Calculations on RbUTaO6 [Imma] with r2SCAN shifted to the HSE06 gap with spin–orbit coupling yield a refractive index at long wavelengths of 1.97, an electronic permittivity of 3.88, a refractive index at 589 nm of 2.03, a birefringence at long wavelengths of 0.025, a birefringence at 589 nm of 0.029 and a Abbe number of 21.